Simulation summary

Formula	Space group	Method	Total magnetic moment per atom [μB per atom]
Sr4Fe3ReO12	Im-3m	r2SCAN+U	0.00